Simulation summary

| Crystal | Symmetry | Method | Band gap pressure coefficient [meV/GPa] | Computed dE_g/d ln V [eV] | Computed aV (lowest direct gap) [eV] | Logarithmic volume derivative of the magnetic moment | K [GPa] |
|---|---|---|---|---|---|---|---|
| NbCrBa₂O₆ | P6₃/mmc | r²SCAN+U | -21.9 | 3.27 | 2.98 | 0.26 | 149 |
| V₄FeCoO₁₂ | P1 | r²SCAN+U | -32.2 | 2.00 | 1.59 | -0.02 | 62.1 |